Relaxed structures from a DFT study of an ordered monolayer of the phosphonic acid C18H39O3P (R-PO(OH)2 → RPO3H* + ½ H2, R = octadecyl) on bare Mo(110)

They can include metastable forms, forms that only their symmetry keeps from distorting, and reference structures, such as a clean host or a free molecule. Many lattices were held, and may come from another functional. Learned potentials proposed many of the starting structures, and made any amorphous part.

A slab (36 C, 76 H, 28 Mo, 6 O and 2 P atoms), relaxed in rev-vdW-DF2 with the first 14 atoms held:
148
Lattice="4.538 10.2683 0 -3.6304 2.5671 0 0 0 54" pbc="T T F"
Mo -1.815 1.284 1
Mo -2.723 3.851 1
Mo 0 3.851 1
Mo -0.908 6.418 1
Mo 1.815 6.418 1
Mo 0.908 8.985 1
Mo 3.63 8.985 1
Mo 0 0 3.223
Mo -0.908 2.567 3.223
Mo -1.815 5.134 3.223
Mo 0.908 5.134 3.223
Mo 0 7.701 3.223
Mo 2.723 7.701 3.223
Mo 1.815 10.268 3.223
Mo 0.009 3.849 5.413
Mo -2.731 3.85 5.469
Mo -0.901 6.407 5.464
Mo 1.818 6.415 5.47
Mo 0.896 8.98 5.453
Mo 3.636 8.989 5.473
Mo 2.714 11.553 5.48
Mo -1.815 5.146 7.536
Mo -0.89 2.585 7.572
Mo 0.03 7.738 7.623
Mo 2.728 7.664 7.62
Mo 1.786 10.291 7.574
Mo 0.935 5.092 7.652
Mo 0 0.029 7.763
O -2.071 2.6 9.493
O 1.148 7.71 9.533
O 3.002 10.329 9.603
O 1.201 5.164 9.879
P 2.617 11.615 10.389
P 0.917 6.539 10.526
H -1.298 6.951 10.543
H 0.459 11.681 10.569
H 0.267 1.703 11.095
O -0.541 6.555 11.122
O 1.228 11.395 11.143
H -0.607 9.394 11.515
C -0.687 1.655 11.654
H -1.011 3.798 11.798
C 2.001 6.794 11.934
H 1.621 8.929 12.032
H -0.633 0.762 12.302
C -0.893 2.934 12.477
H 1.951 5.901 12.58
C 1.701 8.072 12.726
H 1.21 3.304 12.806
H -1.827 2.853 13.065
H 0.718 7.978 13.222
H 0.128 11.011 13.239
C 0.293 3.183 13.414
H -0.103 5.295 13.691
C 2.789 8.358 13.76
H 2.325 10.472 13.897
H 0.46 2.288 14.045
C 0.111 4.406 14.315
H 2.886 7.493 14.444
H -1.41 7.395 14.569
C 2.545 9.626 14.578
H 1.001 12.694 14.819
H -0.785 4.264 14.953
C 1.325 4.681 15.206
H 1.639 9.505 15.203
H 0.912 6.785 15.514
C 3.739 9.981 15.462
H -1.259 1.82 15.677
H 1.543 3.784 15.818
C 1.153 5.892 16.124
H 3.982 9.121 16.115
C -1.007 0.956 16.323
H -0.367 8.893 16.335
H -2.544 4.026 16.518
H 0.273 5.733 16.779
C 2.381 6.182 16.989
H 2.651 11.074 16.979
C 0.211 1.296 17.179
H 1.968 8.289 17.272
H -0.246 3.396 17.447
H -1.018 7.862 17.609
H -3.159 2.989 17.807
C 2.218 7.405 17.891
C 0.017 2.519 18.071
H 0.695 10.434 18.072
H -1.516 5.579 18.251
H 1.346 7.254 18.559
H -0.854 2.353 18.737
C -0.178 10.28 18.738
C 1.245 2.845 18.918
H 3.027 9.818 19.021
H 0.793 4.943 19.209
H 0.073 9.398 19.358
H -2.122 4.532 19.536
C 3.284 8.936 19.64
C 1.062 4.061 19.823
H 1.758 11.979 19.812
H -0.469 7.121 19.989
H 2.416 8.779 20.31
H 0.198 3.891 20.496
C 0.89 11.819 20.482
C -1.332 6.949 20.662
H -0.455 1.085 20.768
H 1.849 6.478 20.967
H 1.149 10.938 21.1
H -1.063 6.065 21.272
C -0.191 0.204 21.385
H -1.719 3.257 21.55
C 2.121 5.593 21.575
H 0.591 8.654 21.735
H 3.483 10.309 22.059
C -2.584 3.092 22.223
H 1.26 5.419 22.25
C -0.27 8.477 22.41
H 0.605 2.625 22.515
H 2.908 8.003 22.731
H -2.319 2.211 22.838
H 0.002 7.59 23.014
C -2.758 4.31 23.129
H -0.659 4.804 23.293
C -0.446 9.683 23.332
H 1.649 10.191 23.484
H 0.009 1.575 23.802
C -1.521 4.629 23.967
H 2.326 6.935 24.009
C 0.796 9.997 24.164
H 1.681 4.161 24.281
H 3.96 9.514 24.517
H -1.25 3.744 24.573
H 1.08 9.104 24.752
C -1.695 5.838 24.887
H 0.409 6.287 25.062
C 0.62 11.189 25.104
H -1.821 1.413 25.223
H 1.068 3.103 25.554
C -0.457 6.133 25.733
H 3.406 8.425 25.793
C 1.875 11.504 25.918
H -0.844 8.255 26.072
H -3.087 3.346 26.28
H -0.212 5.24 26.337
H 2.157 10.613 26.509
C -0.616 7.345 26.65
C -2.821 2.438 26.847
H 0.301 7.535 27.229
H -1.891 2.646 27.398
H -1.439 7.194 27.367
H 0.92 12.535 27.588

A slab (18 C, 38 H, 16 Mo, 3 O and 1 P atoms), relaxed in rev-vdW-DF2 with the first 8 atoms held:
76
Lattice="-5.4456 0 0 -0.9076 -5.1342 0 0 0 54" pbc="T T F"
Mo -5.446 -3.851 1
Mo -2.723 -3.851 1
Mo -3.63 -1.284 1
Mo -0.908 -1.284 1
Mo -4.538 -2.567 3.223
Mo -1.815 -2.567 3.223
Mo -2.723 0 3.223
Mo 0 0 3.223
Mo -5.458 -3.857 5.441
Mo -2.754 -3.839 5.467
Mo -3.618 -1.298 5.47
Mo -0.894 -1.293 5.455
Mo -6.341 -5.087 7.531
Mo -3.687 -5.117 7.637
Mo -1.727 -2.534 7.602
Mo -4.557 -2.584 7.728
O -2.118 -1.251 9.415
O -4.436 -2.268 9.851
H -2.019 -3.865 10.015
P -3.04 -2.011 10.429
O -2.306 -3.368 10.845
H -4.869 -4.405 11.167
H -5.133 -0.347 11.941
C -5.011 -5.086 12.025
C -3.099 -1.107 11.974
H -2.072 -0.73 12.136
H -5.709 -2.454 12.678
H -3.301 -1.84 12.775
C -4.837 -4.32 13.339
H -3.794 -3.947 13.391
H -1.398 -3.525 13.492
C -5.801 -3.153 13.531
H -4.941 -5.022 14.189
H -0.987 -0.53 14.248
C -5.566 -2.419 14.851
H -4.522 -2.049 14.887
H -2.121 -1.621 15.051
C -1.076 -1.252 15.082
H -5.653 -3.136 15.69
H -2.631 -3.782 15.786
C -0.841 -0.524 16.404
H -5.244 -0.149 16.436
H -3.754 -4.873 16.599
C -2.713 -4.496 16.628
H -0.925 -1.241 17.242
H -3.37 -1.888 17.318
C -2.481 -3.758 17.944
H -1.44 -3.379 17.973
H -4.49 -2.981 18.134
C -3.45 -2.599 18.163
H -2.562 -4.471 18.786
H -5.02 -5.122 18.853
C -3.222 -1.858 19.477
H -2.182 -1.477 19.507
H -5.231 -1.082 19.669
C -4.192 -0.7 19.697
H -3.302 -2.569 20.32
H -5.757 -3.219 20.402
C -4.869 -5.095 21.012
H -3.828 -4.715 21.041
H -1.432 -4.32 21.206
C -5.838 -3.938 21.239
H -4.04 -0.675 21.853
H -1.053 -1.324 21.982
C -5.61 -3.211 22.563
H -4.572 -2.826 22.596
H -2.177 -2.444 22.755
C -1.139 -2.061 22.804
H -5.687 -3.935 23.396
H -2.751 -4.595 23.584
C -0.926 -1.36 24.144
H -5.335 -0.977 24.19
H -2.948 -0.588 24.397
C -1.91 -0.217 24.383
H -1.01 -2.103 24.957
H -2.631 -4.845 25.342
